According to HSE06, Li5NCl2 in Immm has an average electron effective mass of 0.44 m_0.
At the MS1 level, In6MoO12 in R-3 shows an average electron effective mass of 0.27 m_0.
At the mBJ level, InAl3As3Bi in Amm2 shows an average electron effective mass of 0.11 m_0.
According to HSE06+D3, C24H16S2 in P2_1/c (at a pressure of 0.5 GPa) has an average electron effective mass of 1.93 m_0.
At the r²SCAN level, Si4AsN3O2 in Cc (ordered, space group P1, 31% unlike pairs) shows an average electron effective mass of 2.00 m_0.
According to PBEsol+D3, ordered Mg0.25Cd0.5Hg0.25Se in P3m1 has an average electron effective mass of 0.06 m_0.
At the HSE12 level, LiAlSe2 in I-42d shows an average electron effective mass of 0.39 m_0.
At the rVV10 level, C14H12Br4 in P-1 shows an average electron effective mass of 0.96 m_0.
According to r²SCAN, SrSn3Ti4O12 in Amm2 (at a pressure of 12 GPa) (remark: doubtful) has an average electron effective mass of 0.93 m_0.
According to HISS+SOC, C6H12N2Te4Sn in C2/c has an average electron effective mass of 1.42 m_0.
At the r2SCAN+rVV10 level, C14H6Mn2O6 in P-1 (at a pressure of 3 GPa) (remark: doubtful) shows an average electron effective mass of 5.35 m_0.
According to OFR2, scheelite-type YVO4 ((100) in-plane biaxial strain of +2.4%, no out-of-plane cell relaxation) (remark: doubtful) has an average electron effective mass of 2.88 m_0.
At the GGA-PBEsol level, NaLi2Rh3S6 in R-3 (+0.8% [0001] uniaxial strain) shows an average electron effective mass of 0.38 m_0.
At the r2SCAN+D3(BJ) level, C2N4O4Se3 in C2/c shows an average electron effective mass of 2.11 m_0.
According to HSE06, Rb3CrH6 in Fm-3m has an average electron effective mass of 0.53 m_0.
According to r2SCAN+D4, C28H24N2O4S4 in P-1 (at 1.5 GPa) has an average electron effective mass of 1.75 m_0.